Q: What does r²SCAN+rVV10 give for HfTiInC [P63mc]?
A: The ρ_calc is 9.06 g/cm3, the E_compound − E_competing phases is 22 meV per atom, the cohesive energy (E_coh) is 6.30 eV per atom and the DOS(EF) is 0.26 per eV per atom.